DFT results

Crystal, System, Functional, Total magnetic moment per cell [Bohr magnetons], Maximum local spin moment [Bohr magnetons]
quadruple perovskite AgCu3O12V4, "neutral O monovacancy, cell size N_atoms = 40", HSE06, 2, 0.856